Computed values

r2SCAN gives PbF2 in P63mc, no. 186 a max. k_t² of 29.1 %, a highest longitudinal piezoelectric charge constant of 57.1 pC/N, an e33,max of 2.09 C/m², a highest e31,f of a substrate-clamped film of 1.40 C/m², a maximum piezoelectric voltage constant g33 of 177.1 mV m/N and a highest thin-film figure of merit for energy harvesting (e31,f²/ε) of 5.9 GPa.
r2SCAN+rVV10 predicts that Ag2IF·H2O in P21 has a max. k_t² of 0.8 %, a highest longitudinal piezoelectric charge constant of 4.2 pC/N, an e33,max of 0.23 C/m², a highest e31,f of a substrate-clamped film of 0.08 C/m², a maximum piezoelectric voltage constant g33 of 49.6 mV m/N and a highest thin-film figure of merit for energy harvesting (e31,f²/ε) of 0.1 GPa.
r2SCAN gives RbCa(CO3)F in P-6m2, no. 187 a max. k_t² of 0.8 %, a highest longitudinal piezoelectric charge constant of 3.7 pC/N, an e33,max of 0.25 C/m², a maximum piezoelectric voltage constant g33 of 49.4 mV m/N, a hydrostatic charge constant (dh) of 0.0 pC/N and a largest shear component of the piezoelectric tensor dij of 7.4 pC/N.
r2SCAN predicts that Li3Al3SiCl16 in P-43n, no. 218 has a max. k_t² of 0.5 %, a highest longitudinal piezoelectric charge constant of 4.7 pC/N, an e33,max of 0.05 C/m², a highest e31,f of a substrate-clamped film of 0.04 C/m², a maximum piezoelectric voltage constant g33 of 149.2 mV m/N and a highest thin-film figure of merit for energy harvesting (e31,f²/ε) of 0.1 GPa.
r2SCAN predicts that CsNbWO6 in Cc has a max. k_t² of 31.9 %, a highest longitudinal piezoelectric charge constant of 63.0 pC/N, an e33,max of 5.01 C/m², a highest e31,f of a substrate-clamped film of 5.60 C/m², a maximum piezoelectric voltage constant g33 of 74.8 mV m/N and a highest thin-film figure of merit for energy harvesting (e31,f²/ε) of 51.8 GPa.
r2SCAN predicts that Ba3SrN2F2 in Cm, no. 8 has a max. k_t² of 12.0 %, a highest longitudinal piezoelectric charge constant of 53.2 pC/N, an e33,max of 1.93 C/m², a highest e31,f of a substrate-clamped film of 2.03 C/m², a maximum piezoelectric voltage constant g33 of 120.6 mV m/N and a highest thin-film figure of merit for energy harvesting (e31,f²/ε) of 9.6 GPa.
r2SCAN gives CaZrO3 in R3c, no. 161 a max. k_t² of 7.9 %, a highest longitudinal piezoelectric charge constant of 11.9 pC/N, an e33,max of 1.86 C/m², a highest e31,f of a substrate-clamped film of 1.05 C/m², a maximum piezoelectric voltage constant g33 of 53.9 mV m/N and a highest thin-film figure of merit for energy harvesting (e31,f²/ε) of 5.2 GPa.
r2SCAN+rVV10 predicts that NaBa3Cl7 in P63, no. 173 has a max. k_t² of 0.3 %, a highest longitudinal piezoelectric charge constant of 8.2 pC/N, an e33,max of 0.10 C/m², a highest e31,f of a substrate-clamped film of 0.18 C/m², a maximum piezoelectric voltage constant g33 of 107.4 mV m/N and a highest thin-film figure of merit for energy harvesting (e31,f²/ε) of 0.4 GPa.